{"compound": "clean W(110)", "system": "reaction MoO2Br2 → MoO2Br* + Br* at a full inhibitor layer of aniline (bound by aniline → C6H6N* + ½ H2; 2.7 per nm²), less one molecule per cell,, surface cell area 1.48 nm², p = 10 Pa", "method": "transition-state theory on optB88-vdW//r²SCAN+rVV10", "remark": "not checked against measurements; the product can fall back, so it assumes a further step that takes 1 s; with estimated vibrations", "log10 of net reaction events per site per second at 250 °C, disregarding competing reactions": -1.4, "log10 of net reaction events per site per second at 400 °C, disregarding competing reactions": -0.9, "log10 of net reaction events per site per second at 550 °C, disregarding competing reactions": -0.6}
{"compound": "clean Ru(0001)", "system": "reaction HfCl4 → HfCl3* + Cl* at a full inhibitor layer of butylsilane (bound by SiH3(nBu) → SiC4H10* + H2; 6.3 per nm²), in-plane cell area 1.57 nm²", "method": "r²SCAN+rVV10", "remark": "not checked against measurements; from a constrained structure, not a true saddle; the inhibitors move aside, over an unknown barrier; the reference layer relaxed to a lower form", "apparent barrier (transition state vs. separated reactants) [eV]": 4.36, "activation barrier from the adsorbed state [eV]": 4.73, "shift of the transition-state energy by the inhibitor, inhibited less uninhibited surface, each at its best site [eV]": 7.18}
{"compound": "amorphous HfO2 with 6.7 OH per nm²", "system": "inhibitor layer of dichlorodimethylsilane (bound by SiMe2Cl2 + H* → SiC2H6Cl* + HCl), 1.19 nm² cell", "method": "r²SCAN+rVV10", "remark": "this method missed its lab check on layers' densities and losses; one patch of a glass that a learned potential made", "stepwise reaction energy per added molecule for a coverage increase from 0 to 0.8 molecules/nm² [eV]": -0.65}
{"compound": "a-SiO2 (4.1 OH/nm²)", "system": "reaction C4H7O2* + H2 → nPrCOOH + H* at a full inhibitor layer of butanoic acid (bound by nPrCOOH + OH* → C4H7O2* + H2O; 3.4 per nm²), in-plane cell area 1.45 nm²", "method": "r²SCAN+rVV10", "remark": "one patch of a glass that a learned potential made; the saddle covers only part of the step; the slab has a lower form", "atoms-in-molecules (AIM) charge of the reacting Si atom at the transition state [e]": 3.31}
{"compound": "bare TiN(100)", "system": "reaction [C4H9S]* + RuCpEt(CO)2 → [C4H9S]Ru(C5H5)Et(CO)* + CO (RuCpEt(CO)2 = dicarbonyl(cyclopentadienyl)(ethyl)ruthenium) at a full inhibitor layer of butanethiol (bound by BuSH → C4H9S* + ½ H2; 5.6 per nm²), less one molecule per cell,, 1.78 nm² cell, gas at 10 Pa", "method": "transition-state theory on rev-vdW-DF2//r²SCAN+rVV10", "remark": "not checked against measurements; a higher saddle may lie on the way; from a constrained structure, not a true saddle; its electronic state is in doubt; the reference layer relaxed to a lower form; with estimated vibrations", "E_a(from adsorbed state, 250 °C) in the Arrhenius rate law [eV]": 3.41, "base-10 logarithm of the unimolecular rate constant from the adsorbed state in s⁻¹ at 250 °C": -20.9}
{"compound": "bare Cu(111)", "system": "reaction AlEt3 → AlEt2* + Et* (AlEt3 = triethylaluminium) at a full inhibitor layer of aniline (bound by aniline → C6H6N* + ½ H2; 5.4 per nm²), less one molecule per cell,, 1.48 nm² cell", "method": "optB88-vdW//r²SCAN+rVV10", "remark": "not checked against measurements; from a constrained structure, not a true saddle", "apparent barrier (transition state vs. separated reactants) [eV]": 2.69, "activation barrier from the adsorbed state [eV]": 3.58, "shift of the transition-state energy by the inhibitor, inhibited less uninhibited surface, each at its best site [eV]": 3.61}